DFT results

1. Na2O in P42/mnm: LDA (remark: doubtful: it includes the strain energy of another functional's geometry) formation energy per atom -1.47 eV per atom [measured: Na2O (anti-fluorite, Fm-3m): formation enthalpy = -99.4 kcal/mol (298 K)]